DFT results

Task: estimate the SevenNet-l3i5 (machine-learned potential) result for MgZnO2 (Pmc21).
Answer: E_form -2.0 eV per atom

Task: estimate the MACE-MPA-0 (machine-learned potential) result for Rb2Na2OBr2 (I4/mmm) (remark: doubtful: it includes the strain energy of another functional's geometry).
Answer: E_form -1.4 eV per atom

Q: What does LDA give for ordered Zr0.2Ti0.8N (R-3m) (remark: doubtful: it includes the strain energy of another functional's geometry)?
A: The E_form is -2.1 eV per atom.

Task: estimate the PBEsol+D3 result for GaAl4As5 (Imm2) (remark: doubtful: it includes the strain energy of another functional's geometry).
Answer: E_form -0.4 eV per atom

Task: estimate the r²SCAN result for Ag2Te (I4/mmm).
Answer: E_form -0.1 eV per atom
Experimentally, Ag2Te (P21/c) has a formation enthalpy of -37.2 kJ/mol (298 K).

Task: estimate the PBE+D3(BJ) result for VHf2S3Se3 (P3m1).
Answer: E_form -1.3 eV per atom

Task: estimate the rVV10 result for PbZnTe2 (P3m1).
Answer: E_form -0.3 eV per atom

Task: estimate the GGA-PBEsol result for BaSr2Ti3O9 (Cmmm) (remark: doubtful: it includes the strain energy of another functional's geometry).
Answer: E_form -3.3 eV per atom

Task: estimate the GGA-PBE result for TlNaCl2 (P4/mmm).
Answer: E_form -1.4 eV per atom

Task: estimate the PBE+D3(BJ) result for W4Se5Te3 (P3m1).
Answer: E_form -0.3 eV per atom

Task: estimate the LAK result for PbHg4S5 (Imm2) (remark: doubtful: it includes the strain energy of another functional's geometry).
Answer: E_form -0.2 eV per atom

Task: estimate the WC result for Pb3HfSn2O9 (Cmmm) (remark: doubtful: it includes the strain energy of another functional's geometry).
Answer: E_form -1.8 eV per atom